Computed values

formula & system & functional & remark & energy of the heaped or upright form less the flat-lying form [eV] \\
\hline
a 5-atom Ir cluster on bare MgO(100) & unreacted with the surface & DFT-PBEsol & the same calculation in r2SCAN+rVV10 missed its lab check; a larger cell may hold a lower, longer shape; the program warned about an electronic state; the flat form isn't level & -1.88 \\